First-principles data

1. rhombohedral cesium hexafluoroosmate(V) (R-3m, rhombohedral): hybrid DFT (HSE06) calculated band-gap energy 3.71 eV
2. AuPd2Sn2Sb (R-3m): hybrid DFT (HSE06) calculated band-gap energy 0.00 eV
3. trigonal Ba2 Pb1 S3 (P-3m1, trigonal): DFT-LDA calculated band-gap energy 1.82 eV
4. monoclinic Ag2 Cd1 Se1 Si1 Te3 (Cm, monoclinic), -2.4% equibiaxial strain in (100): hybrid DFT (HSE06) calculated band-gap energy 1.21 eV
5. tetragonal Ba1 P1 Ru1 (P4/nmm, tetragonal), fixed SrRuP cell: GAM calculated band-gap energy 0.00 eV
6. orthorhombic Ag2 Se2 Sn1 Te1 (Cmc2_1, orthorhombic): hybrid DFT (HSE06) calculated band-gap energy 0.83 eV
7. tetragonal Cu2 O4 Si1 (I-42d, tetragonal), (001) biaxial strain, ε_∥ = +1.6%, ε_⊥ = 0: DFT (r2SCAN) calculated band-gap energy 0.00 eV
8. monoclinic mercury(II) metavanadate (C2/m, monoclinic): DFT (PBEsol) calculated band-gap energy 2.50 eV
9. orthorhombic Si2 Sn1 (Imma, orthorhombic), -1.5% equibiaxial strain in (001): optB88-vdW calculated band-gap energy 0.00 eV
10. NbNi5 (Cmmm): PBEsol+SOC calculated band-gap energy 0.00 eV
11. Ba2SrMg2P4 (C2/m): M06-SX calculated band-gap energy 0.87 eV
12. monoclinic N2 Zn1 (C2/m, monoclinic): hybrid DFT (HSE06) calculated band-gap energy 0.00 eV
13. BaAl2Se4 (Ama2): DFT (PBEsol) calculated band-gap energy 2.48 eV
14. NaAgHgGeSSe3 (P1): DSH+SOC calculated band-gap energy 1.55 eV
15. CuCd2GaSe4 (I-4), -3.6% biaxial strain in the (110) plane, other dimensions held: DD-r2SCANH calculated band-gap energy 1.47 eV
16. orthorhombic lead monoxide (Pnma, orthorhombic), (100) biaxial strain, ε_∥ = -3%, ε_⊥ = 0: LAK calculated band-gap energy 2.06 eV; vs measured: unstrained PbO (phase not stated): band gap 2.8 eV